Simulation summary

crystal  theory  remark  stretched Rh-C bond length in the TS geometry (bond breaking) [Å]  ν‡ (magnitude of the imaginary frequency, fixed slab) [1/cm]  net QTAIM charge on the adsorbate in the transition state [e]  zero-point vibrational energy correction to the forward reaction barrier [eV]
dissociation of adsorbed Rh(cyclo[CH2CH2CHCHCH2CHCHCH]) into Rh* and cyclo[CH2CH2CHCHCH2CHCHCH]* on Rh(100)  rev-vdW-DF2  DFT didn't follow the whole path  2.96  81  -0.24  -0.02